ordered Hf0.5Ti1.5Sn (P3m1, No. 156) | optB88-vdW (remark: doubtful: it includes the strain energy of another functional's geometry) | ΔE relative to the P-6m2 configuration: -37.64 meV atom⁻¹
La2S2HF (Ama2, No. 40) | HSE06 | ΔE relative to the P-6m2 configuration: 0.312 meV atom⁻¹
Mg4Pd2GaAl (P-6, No. 174) | r²SCAN | ΔE relative to the P-6m2 configuration: -1.708 meV atom⁻¹
Cr2CN (Pmmn, No. 59) | PET-OMat-S (machine-learned potential) | ΔE relative to the P-6m2 configuration: 6.901 meV atom⁻¹
W2MoCrN4 (P-62m, No. 189) | BEEF-vdW (remark: doubtful: it includes the strain energy of another functional's geometry) | ΔE relative to the P-6m2 configuration: -16.68 meV atom⁻¹
ordered Zr2Al0.5In0.5 (Cm, No. 8) | r²SCAN+rVV10 (remark: doubtful: it includes the strain energy of another functional's geometry) | ΔE relative to the P-6m2 configuration: -4.782 meV atom⁻¹
Na2AgAuTe2 (Ama2, No. 40) | HSE06 (remark: doubtful: it includes the strain energy of another functional's geometry) | ΔE relative to the P-6m2 configuration: 1.732 meV atom⁻¹
Ca2AgAuAs2 (Amm2) | MS1 (remark: doubtful: it includes the strain energy of another functional's geometry) | ΔE relative to the P-6m2 configuration: 2.560 meV atom⁻¹
YRu3AlSn (P63/mmc) | MACE-MPA-0 (machine-learned potential) | ΔE relative to the P-6m2 configuration: 17.99 meV atom⁻¹
Ca2Cu2AsSb (Pmmn, No. 59) | PBEsol | ΔE relative to the P-6m2 configuration: -12.90 meV atom⁻¹
Zr3CN2 (P6_3/mmc, No. 194) | LDA (remark: doubtful: it includes the strain energy of another functional's geometry) | ΔE relative to the P-6m2 configuration: -4.707 meV atom⁻¹